Simulation summary

With r2SCAN+rVV10//rev-vdW-DF2, we obtain for the (10-10) face of Ni2Al3 (No. 164) (outer planes as cut: AlNi/Al/AlNi/AlNi at depths of 0.0/1.2/2.3/3.5 Å, axes: 4.0 × 4.0 × 4.9 Å) (remark: not checked against measurements) a surface energy γ of 2.63 J/m². Calculations on a free-standing (001) slab of tetragonal (P42/nmc) ZrO2 with 6 cation layers (indices based on a 3.6 × 3.6 × 5.2 Å unit cell, 2×1 in-plane supercell, no adsorbates) with one-shot HSE06 on r2SCAN+rVV10 orbitals and geometries (remark: not checked against measurements) yield a surface energy γ (mean of both faces) of 1.27 J/m², a total energy relative to the bulk m-phase (P21/c) of 437.7 meV per cation and a parent bulk phase energy with the monoclinic (P21/c) bulk set to zero of 96.6 meV per cation. With RPBE//rev-vdW-DF2, we obtain for the (211) surface of Al3Ti (I4/mmm) (outer planes as cut: Al/Ti/Al/Al at depths of 0.0/0.4/0.8/1.3 Å, axes: 3.8 × 3.8 × 8.6 Å) (remark: not checked against measurements) a surface energy γ (at mid-range chemical potentials) of 1.76 J/m². Calculations on a free-standing fluorite-type CeO2 (Fm-3m) nanosheet with (100) faces and 6 cation layers (1 H2O adsorbed on each surface per 29 Å² cell) with r2SCAN on r2SCAN+rVV10 geometries (remark: the same calculation in r2SCAN+rVV10 missed its lab check) yield a surface energy γ (mean of both faces, relative to the crystal and free H2O at 0 K) of 0.78 J/m² and a binding energy per adsorbed H2O relative to the pristine film (negative for favorable binding) of -1.638 eV. With r2SCAN+rVV10 on rescaled PBEsol geometries, we obtain for the (6 -1 1) facet of RuAl (No. 221) (unreconstructed, vicinal to Al-ended (100), third lowest-energy edge termination in PBEsol at midway chemical potentials, whose least coordinated atom is Al with 7 neighbours, with 1 fewer Al atom per period than the crystal and its terraces would have) (remark: not checked against measurements; run without spin, though a magnetic state lies lower) a surface energy γ (chemical potentials midway between the pure elements' limits) of 2.18 J/m². With PBEsol on r2SCAN+rVV10 geometries, we obtain for a slab model of the orthorhombic Pbcn HfO2 (011) surface (free-standing, 8 cation layers) (hkl relative to a 4.9 Å × 5.7 Å × 5.2 Å cell, unpassivated) (remark: not checked against measurements) a surface energy γ (mean of both faces) of 1.70 J/m², a total energy relative to the bulk m-phase (P21/c) of 634.9 meV per cation, a parent bulk phase energy with the monoclinic (P21/c) bulk set to zero of 133.1 meV per cation and a vacuum-level difference ΔE_vac between the two sides (absolute value) of 0.00 eV. Calculations on the (011) face of IrSi (No. 62) (outer planes as cut: Si2/Si2/Ir2/Ir2 at depths of 0.0/1.1/1.9/2.1 Å, axes: 5.6 × 3.3 × 6.3 Å) with r2SCAN+rVV10//rev-vdW-DF2 (remark: not checked against measurements) yield a surface energy γ (at mid-range chemical potentials) of 2.73 J/m². With rev-vdW-DF2, we obtain for the (130) face of ScSi (No. 63) (outer planes as cut: Sc/Si/Si/Sc at depths of 0.0/0.4/1.7/2.1 Å, axes: 4.0 × 9.9 × 3.7 Å) (remark: not checked against measurements) a surface energy γ of 2.33 J/m². With one-shot HSE06 on r2SCAN+rVV10 orbitals and geometries, we obtain for a slab model of the orthorhombic Pbcn Hf0.5Zr0.5O2 (010) surface (free-standing, 2 cation layers) (orientation given in the axes of a 4.9 × 5.7 × 5.2 Å cell, Hf planes alternating with Zr planes, both faces clean) (remark: not checked against measurements; it may have no barrier to the lower form; only metastable) a surface energy γ (mean of both faces) of 2.37 J/m² and a total energy relative to the bulk m-phase (P21/c) of 1987.5 meV per cation. Calculations on the (221) face of Rh (No. 225) (unreconstructed (111) vicinal) with LDA on rescaled PBEsol geometries (remark: not checked against measurements) yield a surface energy γ of 2.94 J/m². With RPBE//rev-vdW-DF2, we obtain for the (211) face of Mo3Al (No. 223) (outer planes as cut: Al2Mo2/Mo2/Mo2/Al2Mo2 at depths of 0.0/0.5/1.5/2.0 Å) (remark: not checked against measurements) a surface energy γ (at mid-range chemical potentials) of 2.80 J/m². Calculations on the (331) surface of CoSi2 (fluorite structure, unreconstructed, terrace ending in a whole Si-Co-Si layer, vicinal to (111), lowest-energy edge termination in PBEsol at midway chemical potentials, whose least coordinated atom is Co with 6 neighbours, stoichiometric) with r2SCAN+rVV10 on rescaled PBEsol geometries (remark: not checked against measurements) yield a surface energy γ of 2.15 J/m².